Simulation summary

- tetragonal In₄SbBi₃ [P4mm]: PBE+D3(BJ) configurational energy relative to the ordered Pmma structure containing 25% unlike pairs 0.221 meV per atom